Computed values

A surface Mg atom (bonded to 4 O, and to O of the adsorbate; level with the adsorbate-free surface's top heavy atom; one of 3 alike) beside intact adsorbed Mo(CO)6 on clean (100)-oriented MgO surface (0.71 nm⁻² coverage) was studied in PBEsol ΔSCF on r2SCAN+rVV10 geometries (remark: its lab check passed, but had no case like this; a bond of the surface opens), where its binding energy offset of the magnesium 2p3/2 photoemission peak from the substrate's own peak equals 0.94 eV.